DFT results

GeHfO8Si2 in I-4m2, No. 119 by HSE03 → calculated band gap 2.67 eV
NbPt3S4Se4 in P2/m, No. 10 by rVV10 (remark: without LO-TO splitting) → top zone-centre optical mode 321 cm⁻¹